## triclinic C12H16Cl2AuN4O8 (P-1)
LDA results
volume per atom: 9 A^3/atom